Computed values

alpha-quartz GeO2 (P3_121, #152), missing Ge atom complexed with a H interstitial, charge 0, spin 1/2, about C1 symmetry, nucleus: O with 2 Ge at 1.74 to 1.75 Å, 2.9 Å from the atom with the most spin by hybrid DFT (HSE06) -> net p spin on the atom (in its PAW sphere) 0.011 electrons
monoclinic ZrO2, Ru-on-Zr substitution, charge +1, spin 3/2, about C1 symmetry, nucleus: O with 1 Ru at 1.93 Å and 2 Zr at 2.12 Å, 1.93 Å from the atom with the most spin by hybrid DFT (HSE06) -> net p spin on the atom (in its PAW sphere) 0.063 electrons
rock-salt MgO, Al-on-Mg substitution complexed with a H interstitial, charge +1, spin 1/2, about Cs symmetry, nucleus: O with 1 Al at 1.89 Å, 1 H at 1.98 Å and 5 Mg at 2.07 to 2.43 Å, 1.98 Å from the atom with the most spin by hybrid DFT (HSE06) (remark: this charge is never the stable one) -> net p spin on the atom (in its PAW sphere) 0.082 electrons
wurtzite AlN, Ca-on-Al substitution complexed with a Sc-on-Al substitution, charge 0, spin 1/2, about C1 symmetry, nucleus: N with 4 Al at 1.85 to 1.90 Å, 2.78 Å from the atom with the most spin by hybrid DFT (HSE06) -> net p spin on the atom (in its PAW sphere) 0.048 electrons
A-La2O3, C-on-O substitution, charge 0, spin 1, on the O site with 6 La at a mean 2.73 Å, about C2h symmetry, nucleus: O with 4 La at 2.37 to 2.43 Å, 3.14 Å from the atom with the most spin, mean of 4 alike by hybrid DFT (HSE06) -> net p spin on the atom (in its PAW sphere) 0.015 electrons
monoclinic HfO2 (P21/c), Ir on Hf's site, charge -2, spin 1/2, about C1 symmetry, nucleus: O with 1 Ir at 1.99 Å and 3 Hf at 2.11 to 2.25 Å, 1.99 Å from the atom with the most spin by hybrid DFT (HSE06) (remark: this charge is never the stable one) -> net p spin on the atom (in its PAW sphere) 0.033 electrons
rutile SnO2 (P42/mnm), Ru on Sn's site, charge +1, spin 3/2, about D2h symmetry, nucleus: O with 1 Ru at 1.95 Å and 2 Sn at 2.11 to 2.13 Å, 1.95 Å from the atom with the most spin, mean of 4 alike by hybrid DFT (HSE06) -> net p spin on the atom (in its PAW sphere) 0.090 electrons
rutile (TiO2), Ga-on-Ti substitution complexed with a H interstitial, charge -1, spin 1/2, about C1 symmetry, nucleus: O with 3 Ti at 1.88 to 2.04 Å, 2.04 Å from the atom with the most spin by hybrid DFT (HSE06) -> net p spin on the atom (in its PAW sphere) -0.008 electrons